Computed values

(101)-oriented alpha-cristobalite SiO₂ with a silanol number of 4.9 OH/nm2 (all single silanols), reaction O-Zr(NEtMe)2(OH)* + H2O → O-Zr(NEtMe)(OH)2* + HNEtMe (co-reactant's ligand exchange; following O-H* + Zr(NEtMe)4 → O-Zr(NEtMe)3* + HNEtMe and then O-Zr(NEtMe)3* + H2O → O-Zr(NEtMe)2(OH)* + HNEtMe; the grafted Zr is bonded to one O and one OH of the surface), simulation box cross-sectional area: 1.63 nm2 by HSE06-D3(BJ)//r2SCAN+rVV10 (remark: not checked against measurements) -> reactant Ead (negative for exothermic adsorption) -0.84 eV, ΔE_rxn (separated reactants → separated products) -0.66 eV, E(adsorbed products before desorption) − E(separated reactants) -1.55 eV, energy required to desorb the gaseous product 0.89 eV